DFT results

RbKBa4Bi2O10 (C2/m) was studied in DFT-PBEsol, where its B0 equals 75 GPa.